First-principles data

| Formula | Symmetry | Theory | Remark | Energy of mixing from TaMo2B2 and TaMo2C2 in the P4/mbm structure [meV/atom] |
|---|---|---|---|---|
| Ta2Mo4B3C | Amm2 | rSCAN | doubtful: it includes the strain energy of another functional's geometry | 42.35 |